Calculated properties

tetragonal Sc4ZrRh5(110) (space group #123), 9.1 Å film
functional: HSE06
remark: doubtful: it includes the strain energy of another functional's geometry
E_surf: 1.73 J/m^2

tetragonal Ti4Mo(100) (space group #87), 10.7 Å film
functional: GGA-PBEsol
E_surf: 2.46 J/m^2

LaRh2SbAs (space group P4/nmm), (100) surface, 8.8 Å film
functional: LDA
remark: doubtful: it includes the strain energy of another functional's geometry
E_surf: 1.32 J/m^2

monoclinic Cs2Po5(001) (space group #12), 10.6 Å film
functional: HSEsol
remark: doubtful: it includes the strain energy of another functional's geometry
E_surf: 0.16 J/m^2

monoclinic TiMoSi4(001) (space group #12), 7.1 Å film
functional: r²SCAN
E_surf: 1.34 J/m^2

orthorhombic Cd2ZnSeTe2(100) (space group #36), 13.2 Å film
functional: Stillinger-Weber (force field)
E_surf: 0.63 J/m^2

zircon-type ScVO4(110) (space group #141), 4.8 Å film
functional: BLYP
remark: doubtful: it includes the strain energy of another functional's geometry
E_surf: 0.55 J/m^2

monoclinic W5Mo(110) (space group #12), 12.0 Å film
functional: GGA-PBEsol
E_surf: 4.01 J/m^2

NbCu2 (space group P6/mmm), (11-20) surface, 10.6 Å film
functional: r²SCAN
E_surf: 2.40 J/m^2

Zr8N3O2 (space group C2/m), (110) surface, 11.0 Å film
functional: WC
remark: doubtful: it includes the strain energy of another functional's geometry
E_surf: 2.10 J/m^2

triclinic SrPS4(010) (space group #2), 12.7 Å film
functional: HSE12
remark: doubtful: it includes the strain energy of another functional's geometry
E_surf: 0.16 J/m^2

orthorhombic SrPd2Bi(010) (space group #33), 9.7 Å film
functional: MS1
remark: doubtful: it includes the strain energy of another functional's geometry
E_surf: 0.85 J/m^2